Calculated properties

tetragonal Ba₂Ga₄SnGe₃ in No. 115 by r2SCAN => germanium 4p occupation number per atom 2.9, centroid of the occupied Ge 4p PDOS (E_F = 0) -3.28 eV
triclinic La₃Mo₄O₁₆F in No. 2 by r2SCAN => oxygen 2p occupation number per atom 4.7, occupied O 2p band centre relative to the VBM -1.84 eV, fluorine 2p occupation number per atom 5.5, occupied F 2p band centre relative to the VBM -2.90 eV
monoclinic Ni₂RhIr₃ in No. 15 by r2SCAN => nickel 3d occupation number per atom 8.8, centroid of the occupied Ni 3d PDOS (E_F = 0) -1.98 eV, rhodium 4d occupation number per atom 8.2, centroid of the occupied Rh 4d PDOS (E_F = 0) -3.29 eV, iridium 5d occupation number per atom 7.9, centroid of the occupied Ir 5d PDOS (E_F = 0) -3.89 eV
monoclinic K₃Cr₂VTe₆ in No. 12 by r2SCAN+rVV10 => tellurium 5s occupation number per atom 1.8, centroid of the occupied Te 5s PDOS (E_F = 0) -10.89 eV, tellurium 5p occupation number per atom 4.8, centroid of the occupied Te 5p PDOS (E_F = 0) -2.49 eV
orthorhombic lanthanum selenite (La₂(SeO₃)₃) in No. 62 by r2SCAN => lanthanum 5d occupation number per atom 1.1, occupied La 5d band centre relative to the VBM -3.31 eV, lanthanum 4f occupation number per atom 0.2, occupied La 4f band centre relative to the VBM -2.27 eV, selenium 4p occupation number per atom 2.1, occupied Se 4p band centre relative to the VBM -4.84 eV
KYNb6F18 in R3 by r2SCAN => potassium 3p occupation number per atom 6.0, occupied K 3p band centre relative to the VBM -14.12 eV, yttrium 4d occupation number per atom 0.9, occupied Y 4d band centre relative to the VBM -6.74 eV, niobium 4d occupation number per atom 3.2, occupied Nb 4d band centre relative to the VBM -3.37 eV
monoclinic BaGeP in No. 11 by r2SCAN+rVV10 => barium 5p occupation number per atom 6.0, centroid of the occupied Ba 5p PDOS (E_F = 0) -13.15 eV, germanium 4s occupation number per atom 1.5, centroid of the occupied Ge 4s PDOS (E_F = 0) -8.65 eV, germanium 4p occupation number per atom 2.8, phosphorus 3p occupation number per atom 4.3
cubic Ni₃Zn in No. 221 by r2SCAN => nickel 3d occupation number per atom 8.9, centroid of the occupied Ni 3d PDOS (E_F = 0) -1.88 eV, zinc 3d occupation number per atom 10, centroid of the occupied Zn 3d PDOS (E_F = 0) -7.27 eV
DyPdGe in Imm2 by r2SCAN => dysprosium 5d occupation number per atom 2.1, centroid of the occupied Dy 5d PDOS (E_F = 0) -2.70 eV, palladium 4d occupation number per atom 9.2, centroid of the occupied Pd 4d PDOS (E_F = 0) -3.55 eV, germanium 4s occupation number per atom 1.4, centroid of the occupied Ge 4s PDOS (E_F = 0) -8.92 eV
alpha-Zr2O(PO4)2 in C2/m by r2SCAN => zirconium 4d occupation number per atom 1.7, occupied Zr 4d band centre relative to the VBM -3.59 eV, phosphorus 3p occupation number per atom 1.0, occupied P 3p band centre relative to the VBM -5.07 eV, oxygen 2p occupation number per atom 5.0, occupied O 2p band centre relative to the VBM -2.67 eV
orthorhombic Ag₂ThBr₆ in No. 58 by r2SCAN+rVV10 => silver 4d occupation number per atom 9.9, occupied Ag 4d band centre relative to the VBM -2.28 eV, thorium 6d occupation number per atom 2.1, thorium 5f occupation number per atom 0.7, occupied Th 5f band centre relative to the VBM -1.75 eV, bromine 4p occupation number per atom 5.3
monoclinic CsKCl₆ in No. 10 by r2SCAN+rVV10 => cesium 5p occupation number per atom 6.0, occupied Cs 5p band centre relative to the VBM -6.06 eV, potassium 3p occupation number per atom 6.0, occupied K 3p band centre relative to the VBM -11.80 eV, chlorine 3p occupation number per atom 5.3, occupied Cl 3p band centre relative to the VBM -1.64 eV